DFT results

regular Al–Sn bond near the a-Al2O3/SnO(001) interface, 0.7 Å into the SnO from interface 1, total charge 0, reaction: Al-Sn + NH3 → Al-NH2 + H-Sn
functional: HISS + transition-state theory with a kT/h prefactor
remark: one path at one site in one model; may include a change elsewhere in the stack; not checked against measurements
log₁₀ of the forward reaction rate (s⁻¹) including zero-point energy at 125 °C: -22.8
log₁₀ of the forward reaction rate (s⁻¹) including zero-point energy at 400 °C: -8.0
log10 of the reverse-reaction rate per second with zero-point vibrational energy correction, 125 °C: -9.0
log10 of the reverse-reaction rate per second with zero-point vibrational energy correction, 400 °C: 0.2

amorphous InGaZnO4 with 6.9 OH/nm², band of the Ga-O stretch of OH bonded to Ga (the lower in wavenumber of 2 such; one mode per cell) at the reacting site before the step O-ZrCl3* + H2O → O-ZrCl2(OH)* + HCl (earlier: ZrCl4 binds at O-H and loses Cl as HCl), 1.2 nm² cell
functional: rev-vdW-DF2
remark: such values missed their lab check in r2SCAN+rVV10; one small patch, and a learned potential made the glass; other bonds also changed, which the equation doesn't show
harmonic wavenumber: 606 cm⁻¹

an O vacancy near the interface of amorphous ZrO2 on amorphous Al2O3, 5.4 Å into the amorphous ZrO2 from interface 1, total charge 0, reaction: the O vacancy + H2 → 2 H on its cations
functional: HSE06 hybrid DFT
remark: one path at one site in one model; the H2 is bound to the site; a doubtful saddle; no saddle lies above both ends; more than one step, with one saddle converged; not checked against measurements
reverse activation energy: 1.63 eV

the reaction SiH2Cl2* → SiH2Cl* + Cl* on Ni/Si-terminated NiSi(111) precovered with 1.9 Me-amd per nm², 1.54 nm² cell, Me-amd: N,N'-dimethylacetamidinate
functional: rev-vdW-DF2
remark: this method missed its lab check on clean surfaces' barriers; an adsorbed state may be short-lived; the search may have missed a lower arrangement of the layer; getting through the layer probably has a higher barrier; an earlier saddle may be higher; the top lies below the separated reactants or products
intrinsic activation energy of the surface step, from the adsorbed reactant: -0.06 eV

amorphous SiO2 with 4.1 OH/nm², band of the O-H stretch of hydrogen-bonded OH bonded to Si (the higher in wavenumber of 2 such; one mode per cell) at the reacting site after the step (O)2Hf(NEtMe)2* + H2O → (O)2Hf(NEtMe)(OH)* + HNEtMe (earlier: Hf(NEtMe)4 binds at O-H and loses NEtMe as HNEtMe, then the grafted group loses NEtMe as HNEtMe to another O-H), 1.5 nm² cell
functional: rev-vdW-DF2
remark: one small patch, and a learned potential made the glass; the product may have lower forms
average length of the bonds undergoing the stretching vibration: 0.987 Å

cubic TiRu (Pm-3m), substitutional sodium impurity at the titanium site (Na_Ti)
functional: RPBE on r2SCAN geometries
remark: not checked against measurements; may not be converged with the cell's size
defect formation energy of dissolved Na, chemical potentials fixed by bulk Na and bulk Ti: 3.40 eV

Co substituting for Si at the (114)[1-10] symmetric tilt grain boundary in C11b WSi2, substituting for Si 0.2 Å from the boundary plane, one solute atom per 0.82 nm²
functional: r2SCAN meta-GGA
remark: not checked against measurements; may not be fully relaxed
ΔE_seg from a substitutional site in bulk WSi2 (negative = attractive): -2.27 eV

GaN, complex formed by a substitutional arsenic impurity at the nitrogen site and a substitutional magnesium impurity at the gallium site (As_N–Mg_Ga), charge 0, spin 1/2, about C3v symmetry, nucleus: Ga with 4 N at 1.93 to 2.00 Å, 4.88 Å from the atom with the most spin, mean of 3 alike
functional: r2SCAN on HSE06 geometries
remark: the isotropic part lacks core polarization; in a test radical the isotropic part was over 25% off the all-electron value
⁶⁹Ga isotropic hyperfine coupling: -4.18 MHz
anisotropic part (A∥ − a_iso)/2 of the ⁶⁹Ga hyperfine interaction: 3.27 MHz

corundum (Al2O3), complex formed by a substitutional fluorine impurity at the oxygen site and a substitutional zinc impurity at the aluminum site (F_O–Zn_Al), charge -1, spin 1/2, about C1 symmetry, nucleus: Al with 5 O at 1.81 to 2.02 Å and 1 F at 2.10 Å, 2.84 Å from the atom with the most spin
functional: PBEsol on HSE06 geometries
remark: this charge is never the stable one
e²qQ/h of ²⁷Al: -5.87 MHz
net unpaired spin inside the atomic Voronoi polyhedron: 0.032 electrons

GaP (F-43m) with a substitutional cadmium concentration of 1.5×10²¹ cm⁻³ (6.25% of the gallium sublattice), periodic array of neutral dopants, at the undoped r2SCAN lattice, no spin-orbit coupling
functional: r2SCAN meta-GGA
remark: not checked against measurements
E_c(L) − E_CBM in the undoped host: 0.186 eV
L-valley energy shift with respect to the CB edge due to doping: -0.046 eV
Γ-valley energy relative to the conduction band minimum in the undoped host: 0.485 eV
change in Γ-valley energy upon doping, measured from the conduction band edge: -0.016 eV

amorphous gallium zinc oxide with an atomic Ga:Zn ratio of 2:1, O atom (neighbours Ga at 1.83 Å (which has 4 O), Ga at 1.85 Å (4 O), Zn at 1.97 Å (4 O); 3.06 Å from the defect) at an O vacancy (charge +2; the missing O was bonded to 3 Ga; nearest metals Ga at 2.7 Å, Ga at 2.7 Å, Ga at 3.3 Å, Zn at 3.3 Å and Ga at 3.3 Å)
functional: LAK with a full core hole on r2SCAN geometries
remark: such values missed their lab check; a learned potential made the glass
O K-edge XAS onset shift vs. the same atom in the defect-free structure: -0.12 eV
ΔE_centroid (O K-edge XAS, relative to the same atom without the defect): -0.01 eV

NH2/NH-terminated β-Si3N4(0001) (6.0 NH2 nm⁻², 6.0 NH nm⁻²), band of the antisymmetric Si-N stretch of NH bonded to two Si (2 modes per cell) at the reacting site after the step N-H* + HfI4 → N-HfI3* + HI, 1.5 nm² cell
functional: r2SCAN+rVV10
remark: the product may have lower forms
average length of the bonds undergoing the stretching vibration: 1.708 Å
bond-projected interatomic force constant in Cartesian coordinates: 20.4 eV/Å²
band composition (share of the assigned motion): 78 %

monoclinic ZrO2, complex formed by a substitutional carbon impurity at the oxygen site and a substitutional gallium impurity at the zirconium site (C_O–Ga_Zr), charge 0, spin 1/2, on the O site with 3 Zr at a mean 2.09 Å, about C1 symmetry
functional: r2SCAN on HSE06 geometries
remark: this charge is never the stable one
summed spin population Σρ(C): 0.72 electrons
summed spin population Σρ(Ga): 0.00 electrons
summed spin population Σρ(O): 0.22 electrons
summed spin population Σρ(Zr): 0.06 electrons

cubic diamond (C), complex formed by substitutional aluminum and a monovacancy (Al_C–V_C), net spin 1 μB at charge -2 and 0 μB at charge -3
functional: r2SCAN meta-GGA
remark: an unsure charge correction
ΔQ in the one-dimensional configuration coordinate diagram (-2/-3): 0.17 amu^½ Å
largest atom displacement on changing charge state, -2/-3: 0.01 Å

amorphous In-Ga-Zn oxide (In:Ga:Zn = 3:1:1), O atom (bonded to 4 In; 3.26 Å from the defect) at an O vacancy with one H 2.9 Å away (charge -1; as H on metal; the missing O was bonded to 2 In, 1 Ga and 1 Zn; the metals nearest to the vacant site are Ga at 1.4 Å, In at 2.0 Å, In at 2.2 Å, Zn at 2.4 Å and Ga at 3.2 Å)
functional: LAK on r2SCAN geometries
remark: such values missed their lab check; a learned potential made the glass; the structure isn't a minimum in HSE06; it may ionize in a larger cell; metals trap two of the electrons, and in HSE06 such forms are almost never as stable as charge +1
¹⁷O quadrupole coupling constant (C_Q): 3.75 MHz

bare Al(100) following bromine adsorption, 12.6 × 10¹⁴ cm⁻² Br added, removal of one surface atom as AlBr(g), 1.27 nm² cell
functional: RPBE//r2SCAN+rVV10
remark: not checked against measurements; a rebuilt layer, which a real surface needn't reach; an upper bound
E_rem, lowest value among the sites found, any ligands sourced from the surface: 0.37 eV